Simulation summary

monoclinic Ge1 In2 O7 Si1 (Pm)
functional: HSE06@PBE
calculated smallest valence-to-conduction band gap at the same k-point: 3.409 eV

trigonal ordered GaTe0.125Se0.875 (P3m1), uniaxial strain ∥ [11-20]: +1%
functional: HSE06@PBE
calculated smallest valence-to-conduction band gap at the same k-point: 1.126 eV

rutile GeO2
functional: r2SCANh
calculated smallest valence-to-conduction band gap at the same k-point: 3.288 eV
experiment: band gap = 4.68 eV (rutile)

thortveitite-type Cd2As2O7
functional: PBE+D3
calculated smallest valence-to-conduction band gap at the same k-point: 2.139 eV